Simulation summary

- bilayer of GaSe-type Ga2SSe (S-Ga-Ga-Se from the bottom) on HfS2 in AbC CaaC stacking, sites lettered from the bottom, anions in capitals, strained to a common lattice: r2SCAN+rVV10 (remark: not checked against measurements) energy relative to AbC AbbA stacking 70.73 meV per unit cell, interlayer spacing between the facing atomic planes 3.707 Å, electrostatic potential step (vacuum above minus below) 302.4 mV